| Formula | Functional | Remark | ΔE‡ from the separately adsorbed reactants [eV] |
|---|---|---|---|
| the reaction CH3CCH* + O* → CH3CC* + OH* on Mo(321) | r2SCAN+rVV10//rev-vdW-DF2 | the same calculation in rev-vdW-DF2 missed its lab check | 1.57 |
| the reaction CH3C(CH2)CHC(CH3)CH2O* + O* → CH3C(CH)CHC(CH3)CH2O* + OH* on Ru(10-11) | rev-vdW-DF2 | this method missed its lab check | 1.28 |
| the reaction RhCl3* + B* → RhCl2* + BCl* on Rh(111) | optB88-vdW//rev-vdW-DF2 | the same calculation in rev-vdW-DF2 missed its lab check | 0.46 |